First-principles data

Calculations on an ordered monolayer of the carboxylic acid C7H5F9O2 (R-COOH → RCOO* + ½ H2, R = 1H,1H,2H,2H-perfluorohexyl) on bare (110) surface of RuAl (2.66 molecules per nm², 1 per cell) with BEEF-vdW on rev-vdW-DF2 geometries (remark: this kind of calculation missed its lab check; r2SCAN+rVV10's magnetism here may be an artefact; such changes were mostly too negative) yield a work function change upon coating of -0.69 eV.
Calculations on an ordered monolayer of the amine C12H27N (R-NH2 → RNH2*, R = dodecyl) on pristine m-ZrO2(001) (2.48 molecules per nm², 2 per cell) with optB88-vdW on rev-vdW-DF2 geometries (remark: this kind of calculation missed its lab check; such changes were mostly too negative; the surface may rebuild to a lower form; includes a rearrangement of the surface) yield a vacuum level shift ΔE_vac on coating, excluding band bending of -1.46 eV.
Calculations on an ordered monolayer of the alcohol C10H5F17O (R-OH → RO* + H*, R = 1H,1H,2H,2H-perfluorodecyl, H* on a surface anion) on bare tetragonal SrTiO3(001), SrO-ended (3.3 molecules per nm², 1 per cell) with rev-vdW-DF2 (remark: this kind of calculation missed its lab check; such changes were mostly too negative) yield a vacuum level shift ΔE_vac on coating, excluding band bending of 2.32 eV.
Calculations on an ordered monolayer of the thiol C10H5F17S (R-SH → RS* + ½ H2, R = 1H,1H,2H,2H-perfluorodecyl) on pristine Ti(0001) (3.37 molecules per nm², 1 per cell) with optB88-vdW on rev-vdW-DF2 geometries (remark: this kind of calculation missed its lab check; r2SCAN+rVV10's magnetism here may be an artefact; such changes were mostly too negative; noisy by about 0.05 eV; without spin, though the layer may be magnetic) yield a work function change upon coating of -1.44 eV.
With BEEF-vdW on rev-vdW-DF2 geometries, we obtain for an ordered monolayer of the sulfonic acid C10H5F17O3S (R-SO3H → RSO3* + ½ H2, R = 1H,1H,2H,2H-perfluorodecyl) on pristine Ru(0001) (2.65 molecules per nm², 1 per cell) (remark: this kind of calculation missed its lab check; such changes were mostly too negative) a work function change upon coating of -0.59 eV.
With r2SCAN+rVV10 on rev-vdW-DF2 geometries, we obtain for an ordered monolayer of the carboxylic acid C12H24O2 (R-COOH → RCOO* + H*, R = undecyl, H* on a surface anion) on rutile SnO2, clean (110) surface (3.11 molecules per nm², 2 per cell) (remark: this kind of calculation missed its lab check; sensitive to the slab's thickness; such changes were mostly too negative) a vacuum level shift ΔE_vac on coating, excluding band bending of -1.80 eV.
Calculations on an ordered monolayer of the carboxylic acid C7H5F9O2 (R-COOH → RCOO* + ½ H2, R = 1H,1H,2H,2H-perfluorohexyl) on pristine Rh(111) (2.68 molecules per nm², 1 per cell) with r2SCAN+rVV10 on rev-vdW-DF2 geometries (remark: this kind of calculation missed its lab check; such changes were mostly too negative) yield a work function change upon coating of -0.45 eV.
With optB88-vdW on rev-vdW-DF2 geometries, we obtain for an ordered monolayer of the thiol C18H38S (R-SH → RS* + ½ H2, R = octadecyl) on bare Cu(110) (5.58 molecules per nm², 1 per cell) (remark: this kind of calculation missed its lab check; without the metal adatoms that real thiolates bind; such changes were mostly too negative; noisy by about 0.05 eV; a thicker slab binds a little more weakly) a work function change upon coating of -0.97 eV.